Calculated properties

ordered NiGe0.25Si0.75 (Pm)
functional: GGA-PBEsol
density of states within about 0.2 eV of the Fermi level: 0.300 states/eV per atom